Relaxed structures from a DFT study of an O vacancy holding one H in amorphous In-Hf-Zn oxide (In:Hf:Zn = 3:1:2)

They can include metastable forms and reference structures, such as a clean host or a free molecule. Learned potentials proposed many of the starting structures, and made any amorphous part.

A periodic cell (HHf10In30O84Zn20, charge -1), relaxed in HSE06:
145
Lattice="12.2114 0 0 0 12.2114 0 0 0 12.2114" pbc="T T T"
O 3.802 10.579 0.215
O 0.807 11.879 0.17
O 3.982 1.483 0.378
O 8.954 5.089 0.426
H 4.417 6.214 0.605
Zn 7.285 9.995 0.634
Zn 5.007 12.024 0.586
O 7.462 2.584 0.782
In 9.299 7.719 0.817
In 1.882 1.337 0.93
O 9.216 9.848 0.945
Zn 7.95 0.664 0.962
O 2.053 6.456 0.977
In 6.102 6.584 0.953
Zn 10.716 1.871 1.072
O 11.729 5.242 1.215
Hf 5.468 2.665 1.325
In 0.26 7.427 1.252
In 1.866 10.396 1.271
O 2.327 3.425 1.423
Zn 4.667 9.174 1.368
O 6.379 4.632 1.736
O 5.992 0.779 2
Zn 0.516 3.918 2.043
O 0.154 1.889 2.124
O 7.744 7.315 2.095
In 8.448 4.194 2.3
O 10.833 8.035 2.31
In 3.329 7.237 2.501
O 6.328 9.834 2.45
O 8.516 11.904 2.595
O 2.217 12.029 2.554
O 9.817 2.665 2.746
O 1.462 8.866 2.77
Zn 9.717 10.264 2.833
O 4.873 2.909 3.276
O 3.69 5.364 3.357
O 5.539 7.096 3.607
In 6.711 11.595 3.598
In 2.826 3.533 3.7
Zn 5.623 5.013 3.698
O 9.785 5.378 3.729
In 0.486 0.505 3.828
Zn 9.587 0.879 3.848
Hf 7.046 8.347 3.814
O 10.936 11.451 3.792
O 0.733 4.456 3.982
O 7.344 3.981 4.202
In 10.558 7.367 4.208
In 11.057 3.627 4.306
O 9.046 8.872 4.264
Zn 3.308 12.099 4.375
O 2.172 1.661 4.471
In 6.204 2.16 4.726
O 5.217 0.202 4.766
Hf 1.807 9.119 4.777
O 3.597 10.05 4.788
O 7.883 0.876 4.912
O 2.307 7.086 4.908
O 11.159 1.625 5.029
Zn 4.23 6.738 5.156
O 11.941 8.611 5.214
O 6.814 9.896 5.198
O 1.134 11.086 5.156
In 8.514 5.239 5.441
Zn 11.318 10.61 5.528
O 7.428 7.188 5.605
O 3.08 3.897 5.844
O 5.434 5.367 5.914
In 1.505 5.334 6.027
O 10.144 3.929 6.174
O 9.898 6.945 6.196
In 5.07 10.311 6.267
In 2.163 2.125 6.619
O 0.534 3.485 6.638
O 4.914 7.971 6.612
Hf 8.699 8.612 6.619
O 3.28 0.297 6.723
O 5.966 2.503 6.727
O 9.326 10.663 6.671
In 8.118 0.125 6.832
O 1.892 8.873 6.941
Hf 11.273 2.146 7.138
Zn 4.53 4.024 7.167
O 0.612 0.895 7.335
In 12.085 8.228 7.339
O 0.048 6.076 7.44
Hf 6.309 6.442 7.397
O 11.962 10.429 7.419
In 1.733 11.189 7.406
O 8.087 5.111 7.483
O 9.2 1.69 7.644
O 6.32 11.615 7.588
In 4.89 0.997 7.839
O 2.71 6.213 7.756
In 10.381 5.139 7.897
O 3.862 10.15 7.982
Hf 3.505 8.09 8.07
O 10.107 8.671 8.134
In 7.396 3.194 8.235
O 7.508 8.029 8.158
O 3.569 2.597 8.44
O 5.777 4.686 8.573
In 10.429 10.917 8.697
O 11.15 3.262 8.835
O 5.221 7.18 9.042
O 6.527 1.545 9.242
In 1.321 5.998 9.3
O 0.332 7.857 9.432
O 11.278 0.531 9.514
O 8.651 11.752 9.478
O 1.742 11.006 9.596
O 10.225 5.835 9.813
O 5.961 9.946 9.916
Hf 6.718 11.83 9.859
O 4.543 0.188 9.96
O 8.484 3.322 10.028
In 10.389 7.925 10.06
O 3.122 8.504 10.059
In 9.724 1.685 10.187
Zn 0.265 2.968 10.229
Zn 4.873 5.357 10.191
Hf 6.684 8.098 10.226
In 3.763 10.487 10.175
Zn 0.785 9.489 10.429
Zn 0.721 0.185 10.492
In 3.856 2.153 10.509
O 11.008 9.984 10.53
O 3.035 5.676 10.669
O 0.562 4.834 10.824
O 1.744 1.948 10.921
O 8.524 8.188 10.996
O 6.575 6.07 11.097
O 5.208 3.52 11.502
In 7.352 4.142 11.496
O 10.929 2.962 11.637
Zn 2.777 7.499 11.646
Hf 10.798 5.014 11.656
O 10.979 7.161 11.94
Zn 10.177 11.003 11.896
O 6.824 11.708 11.91
O 9.684 0.617 12.153
Zn 2.2 4.755 12.187
O 6.068 8.547 12.202
O 1.27 8.856 12.194

A periodic cell (HHf10In30O84Zn20, charge +1), relaxed in r2SCAN:
145
Lattice="12.2114 0 0 0 12.2114 0 0 0 12.2114" pbc="T T T"
Zn 2.236 4.835 0.032
O 3.781 10.673 0.125
O 0.553 11.837 0.153
O 3.93 1.48 0.367
O 9.005 5.066 0.456
Zn 5.059 12.073 0.462
O 7.455 2.684 0.848
Zn 7.82 10.5 0.833
Zn 8.021 0.844 0.93
In 1.823 1.357 0.902
In 9.415 7.815 0.86
O 9.63 9.931 0.925
O 2.416 6.57 1.018
In 6.187 6.608 1.004
Zn 10.727 1.916 1.105
O 11.931 5.345 1.197
In 0.424 7.439 1.222
Zn 4.892 9.399 1.164
In 1.873 10.402 1.235
Hf 5.395 2.677 1.317
O 2.366 3.462 1.447
O 6.193 4.676 1.692
O 5.992 0.795 1.934
Zn 0.534 3.939 2.084
O 7.861 7.298 2.07
O 0.166 1.941 2.153
H 3.789 8.93 2.238
O 6.514 9.814 2.178
In 8.445 4.179 2.292
O 10.97 8.027 2.333
O 8.482 11.838 2.45
O 2.154 12.044 2.486
O 9.795 2.601 2.768
In 3.235 7.212 2.829
O 1.5 8.819 2.764
Zn 9.865 10.168 2.863
O 5.473 7.137 3.087
O 4.845 2.872 3.274
In 6.696 11.568 3.518
O 3.703 5.329 3.564
In 2.818 3.474 3.735
Zn 5.633 5.019 3.706
O 9.801 5.33 3.723
Zn 9.551 0.825 3.829
Hf 7.033 8.293 3.763
O 10.89 11.484 3.789
In 0.439 0.515 3.853
O 0.723 4.429 4.033
O 7.343 3.964 4.14
In 10.557 7.323 4.188
O 9.007 8.834 4.164
In 11.034 3.57 4.341
Zn 3.281 12.108 4.27
O 2.167 1.613 4.49
O 5.178 0.165 4.694
In 6.212 2.12 4.698
O 3.497 10.084 4.719
O 2.24 7.105 4.845
Hf 1.703 9.171 4.791
O 7.868 0.786 4.876
O 6.649 9.877 4.984
O 11.138 1.583 5.089
O 11.865 8.636 5.218
O 1.035 11.101 5.158
In 8.516 5.201 5.44
Zn 3.955 6.345 5.426
O 7.37 7.165 5.509
Zn 11.195 10.618 5.556
O 5.503 5.251 5.844
O 3.051 3.897 5.883
In 1.355 5.243 6.063
O 10.139 3.919 6.214
O 9.859 6.954 6.183
In 4.987 10.45 6.15
O 4.856 7.811 6.5
O 9.296 10.567 6.487
Hf 8.673 8.574 6.62
O 3.295 0.232 6.707
In 2.167 2.078 6.655
O 5.959 2.457 6.705
O 0.504 3.405 6.69
In 8.14 0.054 6.863
O 1.847 8.87 6.907
Hf 11.252 2.077 7.201
Zn 4.541 3.937 7.16
In 12.012 8.204 7.341
O 0.625 0.854 7.394
Hf 6.268 6.409 7.367
O 11.913 10.406 7.426
In 1.695 11.166 7.396
O 8.073 5.114 7.483
O 12.196 6.054 7.464
O 6.281 11.559 7.525
O 9.165 1.705 7.611
O 2.672 6.186 7.666
In 4.893 0.961 7.848
O 3.903 10.099 7.927
In 10.335 5.114 7.97
Hf 3.491 8.084 7.974
In 7.428 3.138 8.192
O 7.442 7.988 8.157
O 10.019 8.669 8.172
O 3.551 2.564 8.435
O 5.767 4.647 8.535
In 10.438 10.872 8.761
O 11.138 3.247 8.899
O 5.163 7.137 9.001
O 6.559 1.496 9.229
O 8.558 11.585 9.189
In 1.389 6.078 9.339
O 0.245 7.835 9.416
O 11.227 0.547 9.462
O 1.728 11.008 9.582
Hf 6.728 11.781 9.829
O 4.551 0.159 9.944
O 10.155 5.857 9.883
O 2.975 8.477 9.93
O 8.487 3.344 10.006
In 10.308 7.975 10.119
O 5.903 9.895 10.066
In 3.737 10.452 10.116
Zn 0.32 3.036 10.248
Zn 4.883 5.248 10.16
Hf 6.588 8.037 10.21
In 9.812 1.803 10.253
Zn 0.7 0.195 10.406
Zn 0.844 9.404 10.39
In 3.841 2.126 10.5
O 11.076 9.981 10.559
O 3.109 5.684 10.706
O 0.611 4.882 10.837
O 1.707 1.893 10.932
O 6.543 6.029 11.135
O 8.373 8.225 11.137
O 5.207 3.491 11.471
In 7.373 4.149 11.486
Zn 3.174 7.549 11.624
O 11.004 3.029 11.697
Hf 10.843 5.085 11.686
O 11.044 7.207 11.942
O 6.924 11.788 11.866
O 5.199 8.024 12.025
O 9.749 0.664 12.144
Zn 10.801 11.176 12.083
O 1.4 8.853 12.17

A periodic cell (HHf10In30O84Zn20, charge +1), relaxed in HSE06:
145
Lattice="12.2114 0 0 0 12.2114 0 0 0 12.2114" pbc="T T T"
Zn 2.219 4.857 0.048
O 3.784 10.653 0.117
O 0.576 11.83 0.166
O 3.923 1.476 0.361
Zn 5.058 12.071 0.418
O 9.021 5.021 0.457
Zn 7.809 10.495 0.819
Zn 8.009 0.847 0.91
In 1.829 1.363 0.907
O 7.437 2.685 0.858
In 9.431 7.85 0.873
O 9.633 9.951 0.944
O 2.424 6.586 1.041
In 6.207 6.598 1.004
Zn 10.739 1.934 1.111
O 12 5.335 1.163
In 0.437 7.444 1.22
Zn 4.886 9.377 1.16
In 1.88 10.404 1.234
Hf 5.385 2.675 1.319
O 2.391 3.46 1.463
O 6.195 4.675 1.697
O 5.965 0.787 1.914
O 7.863 7.316 2.047
Zn 0.571 3.944 2.108
O 0.18 1.944 2.153
O 6.508 9.822 2.16
In 8.435 4.176 2.293
O 10.987 7.967 2.327
H 3.784 8.929 2.272
O 8.449 11.854 2.45
O 2.145 12.055 2.48
O 9.797 2.621 2.764
In 3.243 7.208 2.844
O 1.496 8.853 2.759
Zn 9.795 10.247 2.88
O 5.48 7.13 3.069
O 4.859 2.872 3.288
In 6.662 11.579 3.497
O 3.701 5.326 3.583
Zn 5.639 5.016 3.705
O 9.788 5.342 3.726
Zn 9.532 0.859 3.834
In 2.836 3.47 3.761
Hf 7.024 8.303 3.755
O 10.871 11.527 3.799
In 0.434 0.531 3.858
O 7.362 3.959 4.144
O 0.72 4.424 4.058
O 8.991 8.848 4.129
In 10.536 7.349 4.186
Zn 3.274 12.12 4.226
In 11.018 3.604 4.317
O 2.164 1.62 4.508
O 5.162 0.185 4.686
In 6.22 2.127 4.713
O 3.472 10.117 4.723
O 2.252 7.132 4.832
Hf 1.692 9.182 4.785
O 7.85 0.78 4.874
O 6.583 9.89 4.933
O 11.155 1.633 5.062
O 11.859 8.635 5.226
O 1.004 11.111 5.157
In 8.517 5.208 5.441
Zn 3.944 6.302 5.438
O 7.37 7.178 5.51
Zn 11.173 10.612 5.551
O 5.523 5.222 5.842
O 3.042 3.901 5.898
In 1.343 5.236 6.084
In 4.965 10.511 6.127
O 10.171 3.939 6.208
O 9.849 6.954 6.161
O 4.847 7.747 6.504
O 9.267 10.532 6.452
Hf 8.678 8.553 6.646
In 2.156 2.074 6.675
O 5.958 2.446 6.71
O 0.531 3.42 6.749
O 3.272 0.232 6.76
In 8.148 0.028 6.853
O 1.845 8.906 6.915
Hf 11.23 2.113 7.156
Zn 4.554 3.919 7.162
In 12.021 8.217 7.346
O 0.581 0.866 7.386
O 12.179 6.073 7.448
Hf 6.264 6.393 7.366
O 11.882 10.413 7.434
In 1.647 11.185 7.385
O 8.088 5.083 7.473
O 6.276 11.578 7.499
O 9.165 1.69 7.563
O 2.646 6.197 7.666
In 4.893 0.964 7.858
O 3.968 10.072 7.918
In 10.346 5.111 7.975
Hf 3.499 8.093 7.961
In 7.433 3.12 8.193
O 7.451 7.953 8.174
O 10.029 8.652 8.181
O 3.556 2.551 8.45
O 5.775 4.641 8.536
In 10.449 10.869 8.803
O 11.115 3.221 8.899
O 5.166 7.131 9.005
O 8.548 11.535 9.131
O 6.563 1.476 9.21
In 1.4 6.097 9.343
O 0.247 7.832 9.412
O 11.22 0.501 9.565
O 1.743 11.001 9.56
Hf 6.736 11.765 9.804
O 10.162 5.847 9.881
O 2.979 8.479 9.923
O 4.562 0.147 9.955
O 8.466 3.296 10.017
In 10.308 7.96 10.123
O 5.917 9.881 10.074
In 3.749 10.442 10.093
Zn 0.336 3.042 10.231
Zn 4.888 5.251 10.166
Hf 6.595 8.02 10.214
In 9.857 1.832 10.284
Zn 0.737 0.183 10.427
Zn 0.855 9.396 10.391
In 3.845 2.114 10.506
O 11.076 9.955 10.576
O 3.106 5.691 10.715
O 0.61 4.886 10.8
O 1.72 1.894 10.935
O 6.558 6.011 11.145
O 8.38 8.221 11.143
O 5.21 3.475 11.468
In 7.379 4.133 11.49
Zn 3.186 7.55 11.624
O 11.033 3.039 11.699
Hf 10.857 5.092 11.691
O 6.939 11.791 11.841
O 11.034 7.202 11.95
O 5.208 7.998 12.032
Zn 10.809 11.189 12.079
O 9.754 0.683 12.161
O 1.405 8.851 12.176

A periodic cell (HHf10In30O84Zn20, charge +1), relaxed in r2SCAN:
145
Lattice="12.2114 0 0 0 12.2114 0 0 0 12.2114" pbc="T T T"
O 1.266 8.802 0.004
O 0.548 11.788 0.166
O 3.816 10.522 0.27
O 3.964 1.431 0.407
O 8.909 5.171 0.42
Zn 7.479 10.118 0.622
Zn 5.024 11.999 0.651
O 7.444 2.656 0.839
In 9.255 7.673 0.814
In 1.831 1.309 0.919
O 9.37 9.836 0.926
Zn 7.982 0.724 0.977
O 2.122 6.407 0.988
In 5.945 6.68 0.994
Zn 10.689 1.877 1.077
O 11.701 5.181 1.16
In 0.243 7.268 1.177
Zn 4.862 9.133 1.156
In 1.832 10.383 1.243
Hf 5.422 2.664 1.343
O 2.341 3.416 1.429
O 6.227 4.715 1.73
O 6.025 0.797 2.029
Zn 0.484 3.878 2.007
O 0.138 1.879 2.12
O 7.672 7.285 2.174
In 8.428 4.208 2.275
O 10.901 8.007 2.287
O 6.372 9.875 2.398
In 3.349 7.172 2.522
O 2.186 12.022 2.495
O 8.585 11.915 2.583
O 9.814 2.665 2.74
O 1.901 8.8 2.765
Zn 9.768 10.252 2.82
O 4.843 2.867 3.314
O 3.811 5.368 3.404
In 6.771 11.588 3.594
In 2.798 3.549 3.68
O 9.774 5.371 3.705
In 0.487 0.498 3.84
Zn 5.615 4.825 3.784
O 5.099 7.764 3.776
Hf 7.01 8.362 3.823
O 11.017 11.393 3.804
Zn 9.598 0.895 3.853
O 0.75 4.468 3.934
O 7.347 3.925 4.168
In 10.53 7.36 4.176
O 9.055 8.918 4.237
In 11.073 3.612 4.305
H 4.333 9.222 4.28
Zn 3.269 12.158 4.434
O 2.163 1.669 4.459
In 6.185 2.081 4.745
O 5.199 0.084 4.776
Hf 1.739 9.047 4.817
O 3.758 9.857 4.775
O 7.887 0.842 4.926
O 2.271 7.026 4.893
O 11.132 1.587 5.045
O 11.948 8.661 5.143
O 1.429 11.088 5.101
Zn 4.189 6.705 5.227
O 6.894 9.885 5.274
In 8.503 5.217 5.415
O 7.411 7.169 5.518
Zn 11.211 10.638 5.559
O 3.102 3.91 5.832
O 5.48 5.366 5.856
In 1.487 5.319 6.018
O 10.132 3.927 6.155
O 9.905 7.004 6.179
In 5.164 10.382 6.359
In 2.184 2.144 6.627
O 0.515 3.467 6.578
Hf 8.686 8.665 6.563
O 9.372 10.709 6.632
O 3.341 0.324 6.712
O 5.972 2.534 6.734
O 4.92 7.962 6.654
In 8.16 0.17 6.892
O 1.907 8.817 6.916
Hf 11.289 2.132 7.183
Zn 4.535 4.051 7.16
O 0.652 0.885 7.316
In 12.061 8.231 7.323
O 0.052 6.088 7.414
Hf 6.32 6.469 7.382
O 12 10.447 7.351
In 1.781 11.204 7.408
O 8.094 5.155 7.472
O 6.337 11.681 7.624
O 9.182 1.79 7.686
O 2.741 6.18 7.772
In 4.901 1.065 7.888
In 10.376 5.158 7.859
O 3.824 10.163 7.959
Hf 3.507 8.066 8.084
O 7.503 8.063 8.095
O 10.1 8.733 8.12
In 7.436 3.231 8.253
O 3.542 2.645 8.47
O 5.782 4.712 8.558
In 10.459 10.917 8.7
O 11.197 3.314 8.825
O 5.242 7.189 9.054
O 6.54 1.608 9.303
In 1.304 5.966 9.29
O 11.273 0.603 9.412
O 0.36 7.862 9.412
O 8.65 11.812 9.393
O 1.75 11.023 9.618
O 10.244 5.859 9.77
O 5.974 9.985 9.87
Hf 6.734 11.877 9.889
O 4.55 0.208 9.971
O 8.511 3.415 10.085
Zn 4.824 5.377 10.122
In 10.425 7.958 10.054
O 3.139 8.523 10.077
In 9.67 1.669 10.196
Zn 0.251 2.943 10.245
Hf 6.715 8.14 10.196
In 3.788 10.504 10.157
Zn 0.83 9.47 10.426
Zn 0.659 0.169 10.46
In 3.829 2.156 10.544
O 11.079 10.015 10.524
O 3.038 5.693 10.706
O 0.562 4.815 10.84
O 1.703 1.886 10.969
O 8.555 8.117 10.954
O 6.399 6.128 11.201
O 5.154 3.525 11.544
In 7.27 4.201 11.512
O 10.911 2.939 11.626
Hf 10.726 4.981 11.58
Zn 2.788 7.496 11.644
O 10.959 7.119 11.915
O 6.834 11.767 11.928
O 6.301 8.669 12.149
Zn 10.579 11.07 12.065
O 9.698 0.6 12.155
Zn 2.177 4.704 12.166

A periodic cell (HHf10In30O84Zn20, charge +1), relaxed in HSE06:
145
Lattice="12.2114 0 0 0 12.2114 0 0 0 12.2114" pbc="T T T"
O 1.268 8.823 0.04
O 0.841 11.851 0.155
O 3.849 10.52 0.276
O 3.985 1.45 0.395
O 8.906 5.156 0.424
Zn 7.408 10.104 0.645
Zn 5.034 12.021 0.627
O 7.431 2.686 0.845
In 9.242 7.659 0.817
In 1.891 1.325 0.933
O 9.293 9.803 0.949
Zn 7.957 0.749 0.976
O 2.097 6.414 0.994
In 5.955 6.669 0.977
Zn 10.718 1.864 1.056
O 11.724 5.172 1.152
In 0.23 7.272 1.157
Zn 4.867 9.133 1.167
Hf 5.413 2.688 1.345
In 1.902 10.398 1.271
O 2.37 3.425 1.447
O 6.207 4.728 1.748
O 6.023 0.822 2.025
Zn 0.511 3.873 2.018
O 0.161 1.866 2.103
O 7.652 7.297 2.164
In 8.417 4.199 2.272
O 10.898 7.981 2.282
O 6.348 9.885 2.412
In 3.378 7.16 2.483
O 8.558 11.915 2.574
O 2.233 12.023 2.563
O 9.816 2.668 2.716
O 1.987 8.809 2.791
Zn 9.742 10.272 2.832
O 4.842 2.886 3.326
O 3.785 5.391 3.434
In 6.754 11.604 3.587
In 2.796 3.559 3.715
O 9.766 5.374 3.695
In 0.504 0.507 3.831
Zn 9.603 0.895 3.836
Zn 5.607 4.832 3.79
O 5.081 7.788 3.786
Hf 6.994 8.363 3.829
O 11.004 11.427 3.798
O 0.738 4.434 3.95
O 7.36 3.932 4.166
In 10.523 7.367 4.171
O 9.046 8.913 4.231
In 11.047 3.626 4.264
H 4.306 9.27 4.285
Zn 3.291 12.18 4.411
O 2.158 1.681 4.486
In 6.201 2.093 4.735
O 5.215 0.121 4.769
Hf 1.748 9.031 4.833
O 3.752 9.89 4.813
O 7.892 0.847 4.911
O 11.154 1.623 5.015
O 2.228 7.015 4.964
O 1.341 11.057 5.121
Zn 4.167 6.708 5.22
O 11.952 8.637 5.153
O 6.886 9.891 5.261
In 8.517 5.223 5.41
O 7.406 7.167 5.514
Zn 11.287 10.639 5.542
O 5.471 5.368 5.848
O 3.084 3.912 5.85
O 10.164 3.94 6.142
In 1.481 5.319 6.066
O 9.89 6.984 6.151
In 5.184 10.331 6.382
In 2.177 2.137 6.644
Hf 8.702 8.65 6.561
O 9.374 10.694 6.647
O 3.316 0.312 6.717
O 5.977 2.517 6.719
O 0.543 3.491 6.662
O 4.917 7.953 6.661
In 8.163 0.148 6.854
O 1.913 8.847 6.942
Hf 11.282 2.155 7.128
Zn 4.55 4.025 7.145
O 0.619 0.887 7.298
In 12.081 8.24 7.343
O 0.034 6.102 7.446
Hf 6.32 6.459 7.37
O 11.995 10.436 7.373
In 1.763 11.204 7.407
O 8.097 5.123 7.452
O 6.353 11.668 7.608
O 9.191 1.748 7.655
O 2.719 6.203 7.805
In 4.905 1.037 7.859
In 10.378 5.138 7.869
O 3.855 10.157 7.972
O 7.511 8.044 8.087
Hf 3.513 8.074 8.102
O 10.113 8.703 8.11
In 7.42 3.214 8.24
O 3.569 2.613 8.449
O 5.784 4.71 8.544
In 10.464 10.921 8.692
O 11.142 3.266 8.829
O 5.252 7.184 9.05
O 6.531 1.585 9.262
In 1.298 6.003 9.312
O 0.354 7.883 9.441
O 8.667 11.787 9.436
O 11.29 0.546 9.495
O 1.754 11.007 9.599
O 10.235 5.838 9.773
O 5.992 9.979 9.87
Hf 6.742 11.87 9.873
O 4.557 0.199 9.97
In 10.411 7.931 10.041
O 8.476 3.373 10.069
Zn 4.825 5.383 10.116
O 3.163 8.531 10.091
In 9.713 1.694 10.163
Zn 0.261 2.959 10.216
Hf 6.719 8.135 10.188
In 3.784 10.509 10.154
Zn 0.726 0.192 10.484
In 3.85 2.152 10.522
Zn 0.798 9.502 10.472
O 11.029 9.994 10.526
O 3.036 5.706 10.715
O 0.551 4.829 10.821
O 1.744 1.96 10.939
O 8.555 8.11 10.954
O 6.409 6.108 11.201
O 5.168 3.519 11.526
In 7.279 4.191 11.498
O 10.914 2.943 11.615
Hf 10.736 4.979 11.594
Zn 2.779 7.507 11.651
O 10.939 7.117 11.916
Zn 10.224 11.011 11.913
O 6.838 11.765 11.921
O 9.669 0.617 12.142
O 6.282 8.638 12.139
Zn 2.165 4.711 12.165

A periodic cell (HHf10In30O84Zn20, charge +1), relaxed in r2SCAN:
145
Lattice="12.2114 0 0 0 12.2114 0 0 0 12.2114" pbc="T T T"
O 1.258 8.809 0.006
O 0.793 11.854 0.15
O 3.848 10.499 0.286
O 3.993 1.43 0.396
O 8.908 5.189 0.427
Zn 7.403 10.093 0.634
Zn 5.031 11.994 0.652
O 7.457 2.66 0.829
In 9.213 7.602 0.81
In 1.895 1.315 0.932
O 9.279 9.767 0.921
Zn 7.973 0.729 0.973
O 2.099 6.395 0.971
In 5.907 6.647 0.982
Zn 10.733 1.836 1.062
O 11.709 5.177 1.174
In 0.229 7.29 1.182
Zn 4.856 9.111 1.19
Hf 5.431 2.666 1.334
In 1.871 10.384 1.252
O 2.384 3.428 1.45
O 6.224 4.698 1.728
O 6.033 0.803 2.03
Zn 0.509 3.874 2.007
O 0.174 1.874 2.113
O 7.614 7.258 2.199
In 8.45 4.184 2.265
O 10.861 8.01 2.278
O 6.359 9.857 2.411
In 3.317 7.163 2.502
O 8.578 11.886 2.546
O 2.241 11.996 2.551
O 9.835 2.638 2.719
O 1.881 8.777 2.755
Zn 9.79 10.24 2.78
O 4.858 2.879 3.313
O 3.857 5.412 3.44
In 6.783 11.584 3.586
In 2.821 3.549 3.696
O 9.797 5.366 3.691
In 0.512 0.496 3.834
Zn 9.631 0.855 3.823
Zn 5.649 4.792 3.782
Hf 7.067 8.381 3.841
O 10.993 11.412 3.768
O 0.768 4.441 3.941
O 4.976 7.971 3.889
O 7.386 3.908 4.157
In 10.566 7.362 4.182
H 4.516 8.843 4.225
O 9.043 8.911 4.212
In 11.075 3.598 4.282
Zn 3.316 12.078 4.374
O 2.206 1.646 4.465
In 6.216 2.075 4.731
O 5.239 0.109 4.776
Hf 1.826 9.077 4.827
O 3.692 9.95 4.804
O 7.925 0.839 4.895
O 2.239 7.013 4.901
O 11.165 1.587 5.038
O 1.24 11.062 5.132
Zn 4.137 6.622 5.25
O 11.965 8.637 5.157
O 6.897 9.893 5.28
In 8.528 5.22 5.405
O 7.389 7.161 5.491
Zn 11.334 10.625 5.523
O 3.105 3.916 5.828
O 5.502 5.334 5.83
In 1.467 5.31 6.031
O 10.152 3.915 6.146
O 9.877 6.992 6.156
In 5.119 10.406 6.312
In 2.204 2.116 6.611
O 0.541 3.457 6.615
O 4.902 7.902 6.644
Hf 8.694 8.664 6.578
O 9.384 10.693 6.643
O 3.348 0.275 6.704
O 5.993 2.508 6.722
In 8.161 0.146 6.848
O 1.919 8.823 6.929
Zn 4.551 4.018 7.144
Hf 11.306 2.117 7.162
O 0.663 0.875 7.323
In 12.075 8.227 7.32
O 0.028 6.079 7.428
Hf 6.314 6.455 7.369
O 12.007 10.423 7.39
In 1.782 11.184 7.419
O 8.101 5.134 7.459
O 6.355 11.656 7.619
O 9.196 1.742 7.684
O 2.724 6.176 7.772
In 4.914 1.032 7.872
In 10.366 5.126 7.87
O 3.861 10.136 7.982
O 7.5 8.042 8.084
Hf 3.516 8.062 8.087
O 10.099 8.703 8.118
In 7.439 3.211 8.239
O 3.567 2.619 8.433
O 5.784 4.697 8.542
In 10.461 10.917 8.684
O 11.174 3.279 8.828
O 5.248 7.168 9.05
O 6.543 1.594 9.296
In 1.296 5.968 9.289
O 11.299 0.575 9.443
O 0.36 7.866 9.425
O 8.675 11.784 9.469
O 1.758 11.008 9.617
O 10.244 5.832 9.78
O 5.989 9.972 9.886
Hf 6.742 11.864 9.883
O 4.554 0.195 9.968
In 10.421 7.93 10.049
O 8.511 3.405 10.069
Zn 4.821 5.361 10.106
O 3.163 8.505 10.089
In 9.693 1.673 10.169
Zn 0.262 2.941 10.221
Hf 6.705 8.123 10.193
In 3.791 10.491 10.166
Zn 0.805 9.489 10.441
Zn 0.701 0.185 10.475
In 3.849 2.153 10.519
O 11.042 9.995 10.526
O 3.038 5.673 10.699
O 0.556 4.816 10.839
O 1.74 1.952 10.948
O 8.545 8.082 10.945
O 6.389 6.106 11.201
O 5.167 3.518 11.531
In 7.28 4.194 11.496
O 10.915 2.928 11.628
Hf 10.747 4.968 11.591
Zn 2.745 7.481 11.623
O 10.951 7.109 11.919
Zn 10.237 10.99 11.92
O 6.831 11.757 11.93
O 9.688 0.593 12.146
Zn 2.177 4.682 12.154
O 6.267 8.623 12.15
